At the LDA level, the V_Si⁰ defect in FeB-type titanium monosilicide (32-atom supercell, Si-rich conditions) (remark: doubtful: it includes the strain energy of another functional's geometry) shows a formation enthalpy of 3.21 eV. According to PET-OMAD-S (machine-learned potential), the V_Te⁰ defect in Ga1 In1 Te2 [R-3m] (28-atom cell, chemical potentials of the pure elements) has a formation enthalpy of 1.65 eV. At the PBEsol level, the V_Li⁰ defect (next to 1 Br and 5 Cl) in Br1 Cl3 Li4 [C2/m] (+3% biaxial strain in the (001) plane (cubic {311}), 32-atom supercell, referenced to the pure elements) shows a formation enthalpy of 4.35 eV. According to PBE, a neutral O interstitial in K2TaNbO6 [P4/mmm] (30-atom cell, from the pure elements) (remark: doubtful: it includes the strain energy of another functional's geometry) has a formation enthalpy of 4.77 eV. At the PET-OMat-S (machine-learned potential) level, a neutral Ta vacancy (site 1 of 2) in ZrTa2C3 [Pmmn] (24-atom cell, from the pure elements) shows a formation enthalpy of 5.32 eV. At the r2SCAN level, a neutral Br-on-Cl antisite in a sheet of Ti2N2ClBr (24-atom cell, from the pure elements) (remark: doubtful: it includes the strain energy of another functional's geometry) shows a formation enthalpy of 0.37 eV. At the MACE-MPA-0 (machine-learned potential) level, a neutral C interstitial in Hf4TiCN4 [Cm] (30-atom cell, from the pure elements) shows a formation enthalpy of 3.95 eV. At the r2SCAN level, the V_Zn⁰ defect (site 2 of 2) in Ge1 N4 Sn1 Zn2 [Pc] (32-atom cell, chemical potentials of the pure elements) (remark: doubtful: it includes the strain energy of another functional's geometry) shows a formation enthalpy of 5.32 eV. At the SevenNet-0 (machine-learned potential) level, the V_As⁰ defect (site 1 of 4) in As2 Ba2 Se5 [P2₁] (36-atom cell, chemical potentials of the pure elements) shows a formation enthalpy of 0.87 eV. According to PBE, the Zr_Ti⁰ defect (site 2 of 2) in Hf1 O8 Ti2 Zr1 [I-4m2] (36-atom cell, chemical potentials of the pure elements) (remark: doubtful) has a formation enthalpy of 0.21 eV. At the PBEsol level, the Ga_In⁰ defect in Al1 Ga2 In1 O6 [R3] (40-atom cell, chemical potentials of the pure elements) shows a formation enthalpy of -0.78 eV. According to MACE-MPA-0 (machine-learned potential), a neutral C vacancy in rhombohedral graphite (C) [R-3m] (under -0.75% of biaxial strain in the (0001) plane, 32-atom cell, from the pure elements) (remark: doubtful: it includes the strain energy of another functional's geometry) has a formation enthalpy of 7.03 eV. When C (graphite, P63/mmc) is measured, the vacancy formation energy is 7 eV.